single-layer antimonene contacted by ZrN(100); r2SCAN+rVV10 with HSE06 band edges (remark: the sheet didn't stay whole; this method failed a lab check: a barrier's change between two contacts, against spectra); n-type Schottky barrier: 0.565 eV; p-type Schottky barrier: 0.904 eV
Al(100) contact on SrMg2Sb2(10-11); r2SCAN+rVV10 with HSE06 band edges (remark: this method failed a lab check: a barrier's change between two metals on one substrate); n-type Schottky barrier: 0.824 eV; p-type Schottky barrier: 0.471 eV
Tl(0001) on Sc2Si2O7(110) (thortveitite structure); r2SCAN+rVV10 with HSE06 band edges; n-type Schottky barrier: 1.54 eV
monolayer PdSe2 on IrTe2; r2SCAN+rVV10 with HSE06 band edges (remark: this method failed a lab check: a barrier's change between two contacts, against spectra); n-type Schottky barrier: 1.19 eV; p-type Schottky barrier: 1.06 eV
Ni5Ge3(100) contact on BP(110), fit 4; r2SCAN+rVV10 with HSE06 band edges (remark: this method failed a lab check: a barrier's change between two metals on one substrate); n-type Schottky barrier: 1.23 eV; p-type Schottky barrier: 0.719 eV
Pb(001) bonded to baddeleyite-type HfO2(111); r2SCAN+rVV10 with HSE06 band edges; n-type Schottky barrier: 1.49 eV
monolayer MoSi2N4 on Al(110); r2SCAN+rVV10 with HSE06 band edges (remark: this method failed a lab check: a barrier's change between two contacts, against spectra); n-type Schottky barrier: 0.235 eV; p-type Schottky barrier: 2.14 eV
GaN/amorphous Al0.9Er0.1O1.5 interface; r2SCAN with hybrid band edges (remark: a learned potential made the glass; this method failed a lab check: barrier for electrons; 4f levels left out); CBO (Al0.9Er0.1O1.5 relative to GaN): 2.54 eV
TiGe2 on CdSe(10-10); r2SCAN with HSE06 band edges (remark: this method failed a lab check: a barrier's change between two contacts on one III–V crystal; this method failed a lab check: a barrier's change between two nitrides or other such compounds on Si or Ge); n-type Schottky barrier: -0.165 eV; p-type Schottky barrier: 1.58 eV
CuAl(11-2) contact on RbNdS2(10-14); r2SCAN+rVV10 with HSE06 band edges (remark: this method failed a lab check: a barrier's change between two metals on one substrate; 4f levels left out); n-type Schottky barrier: 0.725 eV; p-type Schottky barrier: 2.35 eV
Au(111) contact on Zr3GeO8(101); r2SCAN+rVV10 with HSE06 band edges (remark: this method failed a lab check: a barrier's change between two metals on one substrate); n-type Schottky barrier: 3.04 eV; p-type Schottky barrier: 2.67 eV
4H-SiC/amorphous Al0.6Hf0.4O1.03N0.44 interface; r2SCAN with hybrid band edges (remark: a learned potential made the glass; this method failed a lab check: barrier for electrons); CBO (Al0.6Hf0.4O1.03N0.44 relative to 4H-SiC): 0.636 eV